Simulation summary

GGA-PBEsol run on (001)-oriented intermetallic CrRh2 surface (space group I41/amd), 16.9 Å slab finished: work function = 4.94 eV
r2SCAN+rVV10 run on SrAg2Zn (space group R3m), (11-20) surface, 6.8 Å film (remark: doubtful: the cells may differ in a second way, such as a distortion that only some of them made, so their differences needn't come from the stated change) finished: work function = 2.96 eV
optB88-vdW run on (100)-oriented intermetallic FePd6Zn5 surface (space group C2/m), 13.0 Å slab finished: work function = 4.61 eV
r²SCAN run on (100)-oriented intermetallic Pd8InAl2 surface (space group C2/m), 6.4 Å slab finished: work function = 4.64 eV
r2SCAN+SOC run on (010)-oriented intermetallic VMo3 surface (space group Immm), 6.5 Å slab finished: work function = 4.76 eV
r²SCAN run on (11-20)-oriented Nb2CuC MAX phase surface, 4.7 Å slab finished: work function = 3.64 eV
r²SCAN run on yttrium palladium silicide YPd2Si (space group Pnma), (100) face, 3.6 Å slab finished: work function = 3.95 eV
WC run on (110)-oriented intermetallic V4Pt5Au surface (space group P4/mmm), 7.6 Å slab finished: work function = 4.66 eV
DFT-LDA run on ZrIr (space group Cmcm), (001) surface, 8.6 Å film finished: work function = 4.42 eV
r²SCAN run on TiMo8 (space group C2/m), (010) surface, 8.8 Å film finished: work function = 4.53 eV
r²SCAN run on (10-10)-oriented intermetallic IrRhPd surface (space group P-3m1), 7.0 Å slab finished: work function = 5.07 eV
HSE run on hafnium gallium antimonide Hf6GaSb2 (space group P-62m), (10-10) face, 13.0 Å slab finished: work function = 3.79 eV